Simulation summary

* tetragonal ordered AlAs0.8Sb0.2 [I-4], uniaxially strained by +0.8% along [001]: r2SCAN (remark: without LO-TO splitting) maximum zone-center phonon frequency (no LO-TO splitting) 350 1/cm
* Co2C [Pnnm], -1.2% uniaxial strain along [100]: r2SCAN (remark: without LO-TO splitting) maximum zone-center phonon frequency (no LO-TO splitting) 692 1/cm